DFT (r2SCAN) predicts that an In vacancy near the interface of Al2O3 on In-terminated InP(001) (3.5 Å into the InP from interface 1, the upper cation-terminated (001) face of InP against Al2O3, at a site bonded to 4 P) (remark: one site in one model; one charge is only metastable; the defect moves or rebonds away from this site; includes a wider rearrangement of the stack; the same calculation in HSE06 missed its lab check) has a defect transition level (0/-1) above EV of InP of 1.18 eV.